Simulation summary

Within r2SCAN+U, Tl2HgUI6 (space group P1) is found to have a zz component of the Hg electric-field-gradient tensor in its principal axis system of -1.49 ×10²¹ V/m², an electric field gradient asymmetry η at the mercury nucleus of 0.99, an absolute value of the nuclear quadrupole coupling constant of mercury of 13.9 MHz and a highest zero-field quadrupole resonance frequency of the Hg nuclei of 8.02 MHz. Within r2SCAN+rVV10, UPd2K2Te4 (space group No. 12) is found to have a zz component of the Pd electric-field-gradient tensor in its principal axis system of -6.68 ×10²¹ V/m² and an electric field gradient asymmetry η at the palladium nucleus of 0.97. Within r2SCAN, RbBO2 (space group R-3c) (at 300 K) is found to have a κph of 0.85 W/(m K), a phonon thermal conductivity for a grain size of 100 nm of 0.77 W/(m K), a thermal diffusivity α (lattice only) of 0.50 mm²/s and a heat-capacity-weighted mean anharmonic linewidth relative to frequency (%) of 4.2. Within HSE06 with spin–orbit coupling, free carriers (electrons) in W3Se2S4 (space group No. 156) is found to have a highest power factor normalised by the relaxation time at 600 K with a Seebeck coefficient of magnitude no less than 100 microvolts per K of 25 ×10¹⁰ W/(m K² s). a BiVO4(010) [Pbcn]/Ca3VN3(100) [Cmcm] heterostructure was studied in r2SCAN+rVV10 with HSE06 band edges (remark: this method missed its lab check), where its conduction band offset (BiVO4 relative to Ca3VN3) equals -1.12 eV. Interstitial Ge in CaGe2O5 (space group Pbam) (in the growth that favours it most) was studied in r2SCAN with HSE06 band edges (remark: further charges may be stable), where its formation energy (charge +2, Fermi level at VBM) equals -1.61 eV. Within r2SCAN, WZrMgO6 (space group No. 102) (T/K = 300) is found to have a single-grain lattice thermal conductivity κl (a axis, 100 nm grain) of 2.8 W/(m K), a lattice contribution to the thermal conductivity along b within one grain of size 100 nm of 2.8 W/(m K) and an intragrain lattice thermal conductivity along c for a grain size of 100 nm of 2.3 W/(m K). Sn on Bi's site in Bi3InO6 (space group R-3) (in the growth that favours it most) was studied in r2SCAN with HSE06 band edges, where its formation energy (charge +1, Fermi level at VBM) equals -0.86 eV. Within r2SCAN, Al2V3 (space group No. 15) is found to have a ΔE_hull of 133 meV/atom. Within r2SCAN+rVV10 with HSE06 band edges, the 1T-TaSe2/single-layer BiOCl contact (remark: this method failed a lab check: a barrier's change between two contacts, against spectra) is found to have an electron injection barrier of 0.37 eV. CsGdSe2O8 (space group No. 147) was studied in r2SCAN with spin–orbit coupling, where its orbital moment μL of Gd for spins parallel to the c axis equals 0.016 Bohr magnetons and its local orbital moment on Gd for spin quantisation along the a axis equals 0.016 Bohr magnetons. Within r2SCAN+rVV10 with HSE06 band edges, Ta2Se3(10-1) [P21/m] deposited on GeTe(11-20) [R3m] (remark: this method failed a lab check: a barrier's change between two metals on one substrate) is found to have a hole injection barrier of 0.13 eV. Within r2SCAN, IrPdO4 (space group No. 10) is found to have a zz component of the Ir electric-field-gradient tensor in its principal axis system of 17.4 ×10²¹ V/m², an electric field gradient asymmetry η at the iridium nucleus of 0.32, an absolute value of the nuclear quadrupole coupling constant of iridium of 343 MHz and a highest zero-field quadrupole resonance frequency of the Ir nuclei of 174 MHz. Within r2SCAN, the 197Au Mössbauer resonance in AuNb6Ta5 (space group No. 71) is found to have a gold quadrupole splitting Δ of -0.30 mm/s, a zz component of the Au electric-field-gradient tensor in its principal axis system of -2.51 ×10²¹ V/m² and an electric field gradient asymmetry η at the gold nucleus of 0.94. Within r2SCAN with spin–orbit coupling, Fe2MnGe3 (space group No. 65) is found to have an orbital moment μL of Mn for spins parallel to the c axis of 0.021 Bohr magnetons, an orbital moment μL of Fe for spins parallel to the c axis of 0.047 Bohr magnetons, an orbital magnetic moment of manganese with spins along the b axis of 0.014 Bohr magnetons and an orbital magnetic moment of iron with spins along the b axis of 0.053 Bohr magnetons. Within r2SCAN, Al3GaN4 (space group No. 6) (remark: signs depend on the cell's orientation) is found to have an electro-optical coefficient r33 of -0.11 pm/V. P-type transport in LiH2AsO4 (space group No. 33) was studied in HSE06 with spin–orbit coupling (remark: The holes are so heavy that they may hop rather than move in bands, which the calculation assumes), where its Seebeck coefficient S at T = 300 K and doping concentration 1e+18 cm⁻³ equals 808 μV K⁻¹, its Seebeck coefficient S at T = 300 K and doping concentration 1e+19 cm⁻³ equals 610 μV K⁻¹, its Seebeck coefficient S at T = 300 K and doping concentration 1e+20 cm⁻³ equals 411 μV K⁻¹ and its Seebeck coefficient S at T = 300 K and doping concentration 1e+21 cm⁻³ equals 212 μV K⁻¹. The 193Ir Mössbauer resonance in Pt3IrLa2As4 (space group No. 115) was studied in r2SCAN, where its iridium quadrupole splitting Δ equals -2.98 mm/s, its zz component of the Ir electric-field-gradient tensor in its principal axis system equals -19.3 ×10²¹ V/m² and its electric field gradient asymmetry η at the iridium nucleus equals 0.00. Within r2SCAN with HSE06 band edges, Sm incorporated on the Ba sublattice in dolomite-type BaTiB2O6 (under the most favorable growth conditions for the defect) (remark: further charges may be stable; The perfect crystal gains by a distortion that a defect or a carrier set off in another calculation, so it is probably unstable at 0 K, and these numbers are for the undistorted form) is found to have a defect formation enthalpy with the Fermi energy at midgap of -0.07 eV. Within HSE06, an Y monovacancy in half-Heusler NiYSb is found to have a trap level Et − Ev (0/-) of 0.28 eV and a trap depth Ec − Et (0/-) of 0.16 eV. Pt6HfSb (space group No. 123) was studied in r2SCAN, where its zz component of the Hf electric-field-gradient tensor in its principal axis system equals -1.35 ×10²¹ V/m², its absolute value of the nuclear quadrupole coupling constant of hafnium equals 110 MHz and its highest zero-field quadrupole resonance frequency of the Hf nuclei equals 23.5 MHz. SrFeNiP2 (space group I-4m2) was studied in r2SCAN with spin–orbit coupling, where its magneto-crystalline anisotropy energy density K_MCA equals -0.17 MJ/m³. Within r2SCAN with HSE06 band edges, Ni incorporated on the Te sublattice in BaGeTeO6 (space group No. 188) (under the most favorable growth conditions for the defect) (remark: further charges may be stable) is found to have a formation energy (charge +1, Fermi level at VBM) of 3.59 eV, a formation energy (charge 0, Fermi level at VBM) of 4.44 eV, a formation energy (charge -1, Fermi level at VBM) of 6.15 eV, a formation energy (charge -2, Fermi level at VBM) of 8.77 eV and a formation energy (charge -3, Fermi level at VBM) of 13.76 eV. SnAlSe (space group No. 166) was studied in r2SCAN with spin–orbit coupling (remark: The undoped crystal's own electrons and holes change the coefficient by 10 μV/K or more up to 10²⁰ per cm³ at 300 K, up to 10²⁰ at 600 K and up to 10²¹ at 900 K, and the second set's often at heavier doping and lower temperature too. Those values, of which some even have their sign reversed, hang on the overlap, and on giving electrons and holes the same relaxation time. r2SCAN can close a real gap. HSE06 gives these bands no gap), where its intrinsic Saa(300 K) equals 5 μV K⁻¹.